DFT results

S solute at the fcc Cu Σ5 (001) twist grain boundary, 1 solute atom per 0.64 nm² / r²SCAN (remark: not checked against measurements) / surface segregation energy from a substitutional site in bulk Cu, solute left at its as-cleaved site (negative if bound): -2.28 eV
Al at the coincidence interface of Cu(111) with Ta-terminated WC-type TaN(0001), one solute atom per 0.66 nm², matched at 4:3 surface cells, rotated by 30°, TaN strained by -0.6% and -0.6% / r²SCAN (remark: not checked against measurements; an idealized interface, with no sites tried inside the TaN; the host has moments that may be an artifact; the conductor would break within itself first) / ΔE_seg (free surface) for a solute moving from a bulk Cu substitutional site onto the TaN fracture surface, negative if bound: 0.40 eV